## Cl3CoNa in No. 63, +1.6% biaxial (001) strain at constant perpendicular cell length
DFT (PBE) results
magnetic moment per atom: 0.60 μ_B/atom